Computed values

According to optB88-vdW//rev-vdW-DF2, the elementary step RuO(C<sub>6</sub>H<sub>6</sub>)* + * → Ru(C<sub>6</sub>H<sub>6</sub>)* + O* on Ru(10-11) (remark: this method puts whole depositions too far uphill) has a ΔE of reaction with adsorbates at infinite separation of -0.16 eV.
At the rev-vdW-DF2 level, the reaction Mo(CH2CHCH2)* + O* → Mo(CH2CCH2)* + OH* on Mo(111) (remark: this method puts whole depositions too far uphill) shows a ΔE of reaction with adsorbates at infinite separation of 0.58 eV.